With DFT-HSE06, we obtain for a C dangling bond (backed by three Si) with added Cl near the interface of SiO2 on the polar faces of 4H-SiC (0.9 Å into the 4H-SiC from interface 2, the C face, (000-1), of 4H-SiC against SiO2) (remark: one site in one model) a Cl–C bond length, the shortest bond of the Cl atom, in charge state 0 of 1.753 Å and a q_IAO(Cl), charge state 0 of 0.09 e.